ωB97M-V//r2SCAN+rVV10 gives the reaction O-GaCl2* + Sb(SiMe3)3 → O-GaCl(Sb(SiMe3)2)* + SiMe3Cl (ligand swap with a co-reactant; following O-H* + GaCl3 → O-GaCl2* + HCl; the grafted Ga is bonded to one O and one OH of the surface) on α-cristobalite SiO2(101) with 4.9 single silanols per nm² (1.63 nm² cell) (remark: not checked against measurements) a barrier height referenced to the adsorbed state of 1.32 eV, a ΔE<sub>TS</sub> with reactants at infinite separation as reference of -0.18 eV and a reverse barrier height with respect to the products in their adsorbed state of 1.19 eV.

PBEsol gives polar orthorhombic (Pca21) HfO2 with Mg on 3.12% of the cation sites and W on 3.12% of the cation sites (stress-free, one quasi-random Hf30MgWO64 cell) (remark: not checked against measurements) a lattice constant a of 5.224 Å, a b of 5.010 Å and a lattice constant c of 5.038 Å.

r2SCAN gives an O atom (bonded to 3 Ga; 3.49 Å from the defect) at interstitial H (charge +1; as a hydroxyl; nearest metals Zn at 2.4 Å, Ga at 2.4 Å, Ga at 2.5 Å, Zn at 2.6 Å and Ga at 2.7 Å) in amorphous ternary oxide containing gallium and zinc in a mole ratio of 2 to 1 (remark: such values missed their lab check; a learned potential made the glass) a C_Q (e²qQ/h) of ¹⁷O of 3.58 MHz and an electric field gradient asymmetry parameter of 0.01.

optB88-vdW//rev-vdW-DF2 gives the SiH<sub>3</sub>N(CH<sub>3</sub>)<sub>2</sub>* → N(CH<sub>3</sub>)<sub>2</sub>* + SiH<sub>3</sub>* step on a mixed Co/Si-terminated CoSi(100) slab carrying 1.9 co-adsorbed Cp per nm² (supercell area of 1.56 nm²) (remark: the same calculation in rev-vdW-DF2 missed its lab check on clean surfaces' barriers; it may split as it lands) a barrier height from the adsorbed reactant to the transition state of 1.09 eV.

HSE06-D3//r2SCAN+rVV10 gives O<sub>3</sub>/fluorinated anatase-TiO<sub>2</sub>(001), 4.7 nm⁻² terminal F (undissociated, 0.78 molecules/nm²) (remark: not checked against measurements; the real surface's reconstruction is left out) an adsorption energy, negative when adsorption is favourable of -0.28 eV.

rev-vdW-DF2 gives the elementary step *MoOCl<sub>4</sub> → *MoCl<sub>4</sub> + *O on tetragonal-phase MoSi<sub>2</sub>(110) with mixed Mo/Si termination (remark: it probably has a faster way to split) a length of the breaking Mo-O bond in the transition state of 3.10 Å, an abs(ν<sub>imag</sub>) at the TS, rigid slab of 102 cm^-1, a net QTAIM charge on the adsorbate in the transition state of -2.43 e and a ZPVE correction to the forward barrier height of -0.02 eV.

transition-state theory on rev-vdW-DF2 with r2SCAN+rVV10's prefactor predicts that a single Na atom adsorbed on TiN(111) with a complete O overlayer at the bulk-continuation N sites (remark: the same calculation in r2SCAN+rVV10 missed its lab check on barriers; an idealized termination; only a scale, as the barrier is under 3 kT) has a site-to-site jump frequency per path along the easiest direction at 250 °C of 1.8e+11 s⁻¹ and a site-to-site jump frequency per path along the easiest direction at 400 °C of 3.5e+11 s⁻¹.

RPBE on rescaled rev-vdW-DF2 geometries predicts that S in place of one Sc atom in the top plane of the Sc-terminated ScSi(010) surface (axes c < a < b, S relaxes off the site) (remark: the same calculation in rev-vdW-DF2 missed its lab check on pure metals; metastable, as the impurity lies over 1 eV lower away from the site) has a substitution energy of S for Sc (S referenced to gas-phase H<sub>2</sub>S minus H<sub>2</sub>, Sc to solid Sc) of 1.36 eV and a segregation energy relative to the equivalent site 4.8 Å below the surface (negative if this site is favored) of -1.30 eV.

DD-r2SCAN predicts that Sb interstitial migration in cassiterite (stannic oxide) (path: the lowest for long-range travel along one line, charge +3) (remark: not checked against measurements) has a migration barrier E<sub>m</sub> of 1.67 eV, a volume of migration, defined as +∂E<sub>m</sub>/∂p of -2.8 Å³, a strain derivative of the migration barrier for biaxial strain in the (001) plane (tensile positive) of 183 meV/% and a change in migration barrier per unit tensile strain, uniaxial stress along [100] of 36 meV/%.

r2SCAN+rVV10//rev-vdW-DF2 gives Ta(CH<sub>3</sub>O)<sub>3</sub>(NH<sub>2</sub>)_ad + H_ad → Ta(CH<sub>3</sub>O)<sub>2</sub>(NH<sub>2</sub>)_ad + CH<sub>3</sub>OH_ad on TaN(10-11) (ε phase, N-terminated) (remark: this method puts whole depositions too far uphill) a reaction energy for separately adsorbed reactants and products of 1.64 eV.

r2SCAN+rVV10//rev-vdW-DF2 gives the reaction Cu(hfac)(vtms)* → Cu(hfac)* + vtms* on Al/Cu-terminated θ-CuAl2(101) (hfac: hexafluoroacetylacetonate, vtms: vinyltrimethylsilane, SiC5H12) (remark: the same calculation in rev-vdW-DF2 missed its lab check) a barrier height from the adsorbed reactant to the transition state of 0.25 eV and a transition-state level on the energy profile, with the gas-phase reactant as zero of -2.22 eV.

PBEsol at r2SCAN's lattice predicts that a nearest-neighbor Y<sub>Al</sub>–B<sub>Al</sub> pair in aluminium nitride (charge +1, Cs symmetry, local vibrational mode: the 2nd highest of 2) has a harmonic wavenumber of 975 cm^-1.

HSE06 on r2SCAN geometries gives a Zn atom (bonded to 4 O; 3.64 Å from the defect) at interstitial H (charge +1; as a hydroxyl; nearest metals Zn at 2.3 Å, Zn at 2.5 Å, In at 2.6 Å, In at 2.9 Å and Zn at 2.9 Å) in amorphous In-Zn oxide (In:Zn = 1:3) (remark: such values missed their lab check; a learned potential made the glass; includes a lasting rearrangement of the glass) a ⁶⁷Zn quadrupole coupling constant (C_Q) of 17.2 MHz.

HSE06 predicts that Pt on Si's site with added H near the interface of Si4O5N2 on Si(001) (3.4 Å into the Si from interface 1) (remark: one site in one model; not checked against measurements) has a trap energy E<sub>T</sub> − E<sub>V</sub> for the +1/0 transition, referenced to the Si valence band of 0.24 eV and a trap energy E<sub>T</sub> − E<sub>V</sub> for the 0/-1 transition, referenced to the Si valence band of 0.57 eV.

r2SCAN+rVV10 predicts that ZnEt2 adsorbed on fluorinated α-Al2O3(1-102), with 8.2 terminal F and 8.2 bridging F per nm² (coverage 0.82 per nm², reacted: split into ZnC2H5 (on F) and C2H5 (on Al), 1 Zn-C bond opened) (remark: not checked against measurements; the surface is metastable, as it has a lower form; other products may be lower) has an E<sub>ads</sub> for reactive adsorption from the gas phase (negative if exothermic) of -2.47 eV.

r2SCAN-D4//ωB97X-D3(BJ) gives the gas-phase abstraction Ir(EtCp)(CO)2 + Cl → Ir(cyclo[C(CHCH3)CHCHCHCH])(CO)2 + HCl (remark: the same calculation in ωB97M-V missed its lab check on transition metals' reaction enthalpies) a heat of reaction ΔH at 298 K of -83.2 kJ/mol.

HSE06 on r2SCAN geometries gives an In atom (bonded to 5 O; to 4 O without the defect; 3.97 Å from the defect) at an O vacancy with one H 2.5 Å away (charge -1; as H on metal; the missing O was bonded to 4 In; the metals nearest to the vacant site are In at 1.9 Å, In at 2.0 Å, In at 2.0 Å, In at 2.4 Å and In at 3.7 Å) in amorphous 4:1:1 indium-gallium-zinc oxide (remark: such values missed their lab check, which had only other elements; a learned potential made the glass; the structure isn't a minimum in HSE06; it may ionize in a larger cell; metals trap two of the electrons, and in HSE06 such forms are almost never as stable as charge +1; includes a lasting rearrangement of the glass) a QCC C_Q for In-115 of 244 MHz.

PBE0-D3(BJ)/SMD//B3LYP-D4 predicts that the aqueous oxidation of the Si-Si bond of SiH2(NH2)-SiH3 (a cluster model of silicon-rich nitride) by H2O2 (3 further explicit waters, etchant at 1 mol/L, multistep oxidation) (remark: this method missed its lab check; the change with temperature is unreliable; probably overstates the barrier, as another protonated group would leave first) has a log10 of the reaction rate per bond in 1/s from the Eyring equation at 80 °C with 1 M etchant of 2.7.

LDA predicts that a ZrSe<sub>2</sub>-supported SnSSe layer (Se-Sn-S bottom to top) in the registry halfway between AbC AcB and AbC BaC (stacking written from the bottom layer up, anion sites capitalized, lattice mismatch fully accommodated by strain) (remark: not checked against measurements; rough, as the gap is nearly or fully closed) has a stacking energy ΔE<sub>stack</sub> relative to the AbC AcB registry of 30.80 meV per unit cell, a perpendicular distance between facing atomic planes of neighbouring layers of 2.991 Å and an electrostatic potential of the top vacuum region relative to the bottom one of -233.9 mV.

transition-state theory on RPBE//r2SCAN+rVV10 gives the reaction AsH3(g) + CH3* → AsH2* + CH4(g) (exchange with a surface group; the molecule's H atom bonds to the surface group's C atom, and the rest of the molecule stays on the surface) at a surface In atom on otherwise bare InAs(110) (H on an adjacent As, 1.57 nm² surface cell) (remark: not checked against measurements) a log10 of the rate in s⁻¹ per unoccupied site for gas-phase reactant at 1 Torr crossing the barrier at 400 °C of -5.8, a log10 of the rate in s⁻¹ per unoccupied site for gas-phase reactant at 1 Torr crossing the barrier at 550 °C of -4.4 and a log10 of the rate in s⁻¹ per unoccupied site for gas-phase reactant at 1 Torr crossing the barrier at 700 °C of -3.4.

r2SCAN gives an In atom (bonded to 5 O; 3.33 Å from the defect) at an O vacancy (charge +2; the missing O was bonded to 2 In, 1 Ga and 1 Zn; nearest metals Zn at 2.0 Å, Ga at 2.5 Å, In at 2.6 Å, In at 2.7 Å and Ga at 2.8 Å) in amorphous 2:1:2 indium-gallium-zinc oxide (remark: such values missed their lab check, which had only other elements; a learned potential made the glass) a QCC C_Q for In-115 of 132 MHz and an electric field gradient asymmetry parameter of 0.38.

r2SCAN+rVV10 gives the etch step (*Si)(*SiH)2SiI + I2(g) → (*Si)(*SiH)SiI2 + *SiHI (I2 breaking the Si-Si chain bond) on H-Si(110) surface with each top Si atom singly terminated (cell area 1.25 nm²) (remark: this method missed its lab check on barriers; a lower path may exist) an E<sub>act</sub> (adsorbed reactants → TS) of 2.50 eV, a saddle-point energy relative to the separated-reactant asymptote of 2.07 eV and a reverse barrier of 0.58 eV.

PBEsol gives layered hexagonal (held flat) AlN with Zr on 6.25% of the cation sites and compensating vacancies on 2.08% of the cation sites (clamped to the wurtzite phase's (0001) plane at 0% biaxial strain, one quasi-random Al44Zr3N48 cell) (remark: the same calculation in HSE06 missed its lab check) a computed energy gap (counting any defect levels) of 2.37 eV.

r2SCAN on HSE06 geometries predicts that Cl on O's site next to Mg on Zr's site in monoclinic ZrO2 (space group P21/c) (charge -2, spin 1/2, on the O site with 3 Zr at a mean 2.09 Å, about C1 symmetry, nucleus: Mg with 5 O at 1.97 to 2.25 Å and 1 Cl at 2.35 Å, part of the defect, 4.63 Å from the atom with the most spin) (remark: the isotropic part lacks core polarization) has an isotropic HFCC of magnesium-25 of 0.03 MHz and a ²⁵Mg axial hyperfine parameter b (A∥ = a + 2b) of -0.02 MHz.

harmonic transition-state theory on RPBE//rev-vdW-DF2 predicts that iodine transfer from adsorbed CH<sub>3</sub>I to the Si-terminated HfSi(210) surface (b < c < a setting) to form adsorbed CH<sub>3</sub> has a log10 k<sub>f</sub>(200 °C) in s⁻¹ of 4.0, a log10 k<sub>f</sub>(300 °C) in s⁻¹ of 5.5, a log10 k<sub>f</sub>(400 °C) in s⁻¹ of 6.5, a log10 of the reverse reaction rate per site in s⁻¹ at unit coverages and 300 °C of -0.1 and a base-10 logarithm of the reactive sticking coefficient at 300 °C of -6.6.

r2SCAN predicts that O on P's site next to O on P's site in zinc-blende GaP (space group F-43m) (charge -2, C1 symmetry, atom: the defect's O with the longer distance to its nearest Ga, with 3 Ga as neighbours) (remark: the cell may be too small) has a largest principal self-force constant with all other atoms frozen of 13.3 eV/Å², an on-site force constant along the intermediate principal axis (all other atoms fixed) of 10.9 eV/Å² and an on-site IFC (softest axis, other atoms fixed) of 3.85 eV/Å².

r2SCAN on HSE06 geometries gives Pd<sub>Zn</sub> in zinc(II) oxide (charge -1, spin 1/2, about Cs symmetry, nucleus: O with 4 Zn at 1.96 to 1.99 Å, 3.25 Å from the atom with the most spin) (remark: in a test radical the isotropic part was over 25% off the all-electron value) an isotropic hyperfine parameter a for ¹⁷O of -3.75 MHz and an electron–nuclear dipolar coupling constant T for ¹⁷O (A∥ = A<sub>iso</sub> + 2T) of -1.15 MHz.

PBEsol ΔSCF on r2SCAN+rVV10 geometries gives a surface Si atom (bonded to 2 Si and Ge, and to O of the adsorbate; 0.7 Å below the adsorbate-free surface's top heavy atom) beside intact adsorbed H2O on adsorbate-free (100) surface of Si<sub>0.5</sub>Ge<sub>0.5</sub> with p(2×2)-ordered tilted dimers (coverage = 0.82/nm2) (remark: one random arrangement of the alloy) a Si 2p3/2 core-level binding energy (CLBE, from the surface's pre-adsorption vacuum level, aligned to one measured peak) of 105.06 eV and a Si 2p3/2 CLS relative to the substrate component of 0.77 eV.

r2SCAN gives an O atom (bonded to 2 Ga and 1 Zn; 2.91 Å from the defect) at interstitial H (charge -1; as a hydroxyl; nearest metals Zn at 2.6 Å, Zn at 2.7 Å, Ga at 2.7 Å, In at 2.8 Å and Ga at 2.9 Å) in amorphous 1:3:2 indium-gallium-zinc oxide (remark: not checked against measurements; a learned potential made the glass; metals trap two of the electrons, and in HSE06 such forms are almost never as stable as charge +1; without the cell's charged background, about 0.2 eV higher per unit of positive charge; with the core hole its sign may differ) an O 1s binding energy shift in the initial-state approximation, relative to the O mean in the pristine film of 0.29 eV and an initial-state chemical shift of the O 1s XPS binding energy from the same atom's defect-free value of 0.05 eV.

PBEsol on r2SCAN geometries predicts that Pd diffusion by exchange with a vacancy in zirconium monocarbide (space group #225) (C-site substitutional–vacancy pair, vacancy also on the C site) (remark: not checked against measurements) has an E<sub>b</sub>(solute–vacancy), with E<sub>b</sub> > 0 for attraction of 0.19 eV.

r2SCAN+rVV10 gives the antipolar Pbca phase of HfO<sub>2</sub> with Al substituted on 12.5% of the cation sites and 3.12% of the O sites vacant for charge compensation (on a (111) polar-phase template at -2% epitaxial strain, in its own energetically favored orientation, one Hf<sub>28</sub>Al<sub>4</sub>O<sub>62</sub> quasirandom configuration) (remark: not checked against measurements; a more distorted form of the stress-free polar phase is lower) an energy difference from the polar Pca2_1 film, E − E<sub>film</sub>(Pca2_1) of -30.1 meV per formula unit.

r2SCAN predicts that a Zn atom (bonded to 5 O; to 4 O without the defect; 3.63 Å from the defect) at an O vacancy (charge +2; the missing O was bonded to 4 Zn; nearest metals Zn at 2.1 Å, Zn at 2.4 Å, Zn at 2.5 Å, Zn at 3.1 Å and Zn at 3.2 Å) in amorphous ternary oxide containing indium and zinc in a mole ratio of 1 to 5 (remark: not checked against measurements; a learned potential made the glass; includes a lasting rearrangement of the glass; without the cell's charged background, about 0.2 eV higher per unit of positive charge; with the core hole its sign may differ) has a Zn 1s binding energy shift in the initial-state approximation, relative to the Zn mean in the pristine film of -0.09 eV and an initial-state chemical shift of the Zn 1s XPS binding energy from the same atom's defect-free value of -0.08 eV.